DFT results

At the BLYP level, the (100) surface of Au3Al2 (Pnma) (17.9 Å film) shows a work function of 3.9 eV. According to r2SCAN+rVV10, a (100) slab of orthorhombic Ta₃Nb₂Fe (Cmmm) (9.0 Å thick layer) has a work function of 4.7 eV. According to rMS-RPBEl, a (10-10) film of TaAu5 (about 13 Å thick ({11-20} on the underlying hexagonal axes)) has a work function of 5.1 eV. According to PBEsol, the (11-20) surface of La2PtSe (R-3m) (12.4 Å film) has a work function of 2.9 eV. According to HSE06, a (100) slab of tetragonal TaCo₄Ga₃ (I4/mmm) (6.1 Å thick layer) (remark: doubtful) has a work function of 4.5 eV. At the LDA level, a (110) slab of cubic Nb₂VMo (Fm3̄m) (11.2 Å thick layer) shows a work function of 4.8 eV. According to optB88-vdW, a (001) slab of orthorhombic FeCo₃Ge (Cmcm) (5.9 Å thick layer) has a work function of 4.7 eV. At the vdW-DF3-opt1 level, a (110) slab of tetragonal ordered YTe₀.₅Se₀.₅ (P4mm) (11.6 Å thick layer) shows a work function of 3.3 eV. At the r2SCAN+D3(BJ)-ATM level, a (001) slab of orthorhombic ScCu₂Si (Cmcm) (12.6 Å thick layer) shows a work function of 4.0 eV. At the r2SCAN+rVV10 level, the (100) surface of D022 TaNi3 (I4/mmm) (3.6 Å film) shows a work function of 4.7 eV. At the rMS-RPBEl level, a 2D sheet of tetragonal Ni₅AsTe₂ (I4/mmm) (3-layer slab) shows a work function of 4.0 eV. According to r2SCAN, a (001) slab of tetragonal ZrCoGe (P4/nmm) (12.8 Å thick layer) has a work function of 3.0 eV. According to LDA, a (001) slab of cubic CoAl₁₂ (Im3̄) (7.4 Å thick layer) has a work function of 4.2 eV. At the vdW-DF level, a 2D sheet of monoclinic NbMo₂Se₄Te₂ (Cm) (2-layer slab) shows a work function of 5.3 eV. According to PBEsol, a (112̄0) slab of hexagonal Hf₄C₂SiGe (P6̄m2) (4.9 Å thick layer) has a work function of 3.4 eV. According to BEEF-vdW, a (110) slab of tetragonal Ru₂RhPt (P4mm) (5.7 Å thick layer) has a work function of 5.2 eV.